First-principles data

Task: estimate the hybrid DFT (HSE06) result for Ga₅AlN₆ (space group #65).
Answer: computed E_g 2.06 eV

Q: What does SevenNet-0 (machine-learned potential) give for RbNCO (space group #160)?
A: The V/N is 23.4 Å³ per atom.

Task: estimate the DFT (PBEsol) result for TlAgSe (space group #129) (keeping the KAgSe lattice).
Answer: computed E_g 0.19 eV

Task: estimate the SCAN result for SrMg₆Ga₂ (space group #123).
Answer: DOS near E_F (about ±0.4 eV) 0.367 states/eV per atom